First-principles data

D019 Fe3Sn, +2.4% (0001) biaxial strain by HSE12s → calculated band gap E_g 0.00 eV
Sr4BaS5 (strontium barium sulfide) (space group I4/mmm, no. 139) by rSCAN → calculated band gap E_g 2.72 eV